We ran GGA-PBEsol on TiMoAl4 (C2/m) (remark: without LO-TO splitting) and found that its highest Γ-point phonon frequency is 429 cm^-1.

We ran r²SCAN on Sc2GeSiO7 (#8) (remark: doubtful) and found that its m_h* (harmonic average over directions) is 3.002 m_0.

We ran GGA-PBEsol on LiInTaNbN4 (#22) and found that its lattice parameter along the a axis is 6.147 angstrom, its lattice constant b is 6.150 angstrom, its c lattice constant is 8.927 angstrom, its volumetric mass density is 8.890 g/cm3, its mean nearest-neighbor separation is 2.174 angstrom and its mean bond length at the Ta site for 6-fold coordination is 2.182 angstrom.

We ran r²SCAN on the (100) surface of AuCuSn8 (C222) (6.7 Å film) (remark: doubtful: it includes the strain energy of another functional's geometry) and found that its surface formation energy is 0.4 J/m^2.

When the (10-10) Ag2F surface (#164) (5.0 Å film) is calculated with GGA-PBE, the DOS within ~0.2 eV of E_F is 0.176 states/eV per atom.

We ran PET-OMat-S (machine-learned potential) on MnFeTe2 (#164) and found that its volume is 19 Å³/atom.

We ran LDA on Bi substituting for Ge in GeSi11 (P3m1) (1 in 4) and found that its energy of substitution is 1.6 eV.

We ran optB88-vdW on ZrGeSi (#43) (remark: doubtful: it includes the strain energy of another functional's geometry) and found that its E_f is -0.5 eV atom⁻¹.

When Bi2TeSe (#156) is calculated with PBE+D3(BJ), the lattice parameter along the a axis is 4.319 angstrom and the c lattice constant is 23.05 angstrom.

We ran GGA-PBEsol on Ge3SiO8 (#12) and found that its volume is 9 Å³/atom.

We ran GGA-PBEsol on C at the N position (next to 1 Ge and 2 Si) in Ge3Si3N8 (#174) (12.5% C) and found that its M_tot per cell is 1 Bohr magnetons and its highest spin moment of any atom is 0.376 Bohr magnetons.

When the (100) Hf2CSi surface (#44) (6.2 Å film) is calculated with r²SCAN, the work function is 3.8 eV.

We ran GGA-PBE on the (010) surface of Nb2AsP (Imm2) (3.4 Å film) and found that its electron affinity (EA) is 4.9 eV.

When the (110) Nb2RuPt surface (#123) (6.0 Å film) is calculated with LDA (remark: doubtful: it includes the strain energy of another functional's geometry), the surface formation energy is 2.9 J/m^2.

When neutral interstitial H in Li2Ca (#227) (24-atom cell, Li-rich) is calculated with LDA (remark: doubtful: it includes the strain energy of another functional's geometry), the formation enthalpy is -0.8 eV.

We ran PET-OMat-S (machine-learned potential) on TaW5Nb2C6 (#6) and found that its bulk modulus is 308 GPa.